{"compound": "fluorinated monoclinic HfO2(001), with 7.6 bridging F per nm², then modified (O replaced by 2 F: 0.9 per nm²)", "system": "recoil ejection of HfF from the surface, kick along the outward normal to the group HfF as a whole with ligands that it shared with its neighbours, which has 5 Hf-O, 1 Hf-F and 1 F-Hf bonds to the surface and whose Hf lies 2.23 Å below the highest atom, 1.06 nm² cell at 0 K", "method": "r2SCAN+rVV10 on r2SCAN geometries", "remark": "not checked against measurements", "rigid separation energy of neutral HfF from the surface (no atoms relaxed) [eV]": 22.20}
{"compound": "Si(110), with one H on each top Si atom, then modified (added HCl: 0.8 per nm²)", "system": "recoil ejection of Cl from the surface, kick along the outward normal to the Cl atom, which has 1 Cl-Si bond to the surface and lies 0.85 Å below the highest atom, 1.25 nm² cell at 0 K", "method": "r2SCAN+rVV10 on r2SCAN geometries", "remark": "the same calculation in r2SCAN missed its lab check on differences between elements' cohesive energies", "energy required to fully detach neutral Cl without re-optimisation of any atomic positions [eV]": 4.25}